Calculated properties

Q: What does derived from HSE06, and from the study of doping limits (r2SCAN, against HSE06's band edges) give for zinc-blende aluminum phosphide [F-43m]?
A: The span between the two doping limits is 3.40 eV.

Q: What does r2SCAN+U give for a (10-1) slab of gallium vanadium oxide (Ga2V4O9) [C2/c]?
A: The adsorption energy of NH3 on a metal or metalloid ion is -1.40 eV.

Task: estimate the r2SCAN meta-GGA result for lithium strontium tin oxide (Li2SrSnO4) [I-42m].
Answer: bulk modulus 80 GPa

Q: What does HSE06 hybrid DFT give for lithium magnesium gallium oxide (LiMg6GaO8) [Fm-3m]?
A: The calculated band gap with spin-orbit coupling is 6.26 eV.